rhombohedral PtNiO3 (space group R-3) / vdW-DF2 / magnetic moment 0.00 μB per atom
PtSeTe (space group P-3m1), -1.5% uniaxial strain along [1-100] / r2SCAN+D3(BJ) / lattice constant a 3.864 Å / lattice constant c 10.32 Å / density 9.905 g/cm³ / mean distance to the nearest neighbour 2.600 Å / shortest distance from Te to its first shell of neighbours 2.656 Å / longest distance from Te to its first shell of neighbours 2.665 Å
hexagonal In4Sc3Si2 (space group P-62m) / vdW-DF-cx / calculated band gap 0.00 eV
trigonal Ga2ZnPd2Y (space group P-3m1) / PBEsol / bulk modulus 107 GPa
hexagonal Al2CuAgTi2 (space group P-6m2) / HSEsol+SOC / volume 15.2 Å³ per atom
trigonal AlHfZrC (space group P-3m1) / MACE-MPA-0 (machine-learned potential) / elastic constant C44 89.77 GPa / Poisson's ratio (Hill average) 0.238 / longitudinal speed of sound in a polycrystal 5.764 km/s / transverse speed of sound in a polycrystal 3.378 km/s / elastic Debye temperature 434.5 K
Al2GeS (space group I-42d) / SG4 / elastic Debye temperature 383.2 K
trigonal Cd2B (space group P-3m1), on the lattice of Mg2B / r2SCAN+SOC / density of states within about 0.2 eV of the Fermi level 0.281 states/eV per atom
orthorhombic AlNi5 (space group Cmmm), -1.5% uniaxial strain along [001] / MS-B86bl / magnetic moment 0.34 μB per atom
orthorhombic IF (space group Cmcm) / r2SCAN+D3(BJ) (remark: without LO-TO splitting) / highest zone-center phonon 464 cm⁻¹
cubic Sn3GaAu4Mg4 (space group P-43m), on the lattice of Mg4Au4Al3Ga / r2SCAN / lowest optical phonon at the zone centre (negative if imaginary) 69.75 cm⁻¹
monoclinic GeSSe (space group P2_1/c) / HSE06+D3(BJ) / bulk modulus 18 GPa
tetragonal ordered Mg0.5Zn0.5Zr (space group P4mm) / HSE06 / density of states within about 0.2 eV of the Fermi level 0.592 states/eV per atom / mean Fermi velocity 4.262 10⁵ m/s
orthorhombic SrBa2S3 (space group Immm) / PET-MAD-S 1.6 (machine-learned potential) / lowest optical phonon at the zone centre (negative if imaginary) 79.94 cm⁻¹
hexagonal PdKCsSi2 (space group P-6m2) / HSE06 / calculated smallest direct gap 0.991 eV
tetragonal Sn4PtIr (space group P4/mmm) / r2SCAN / formation energy -0.39 eV per atom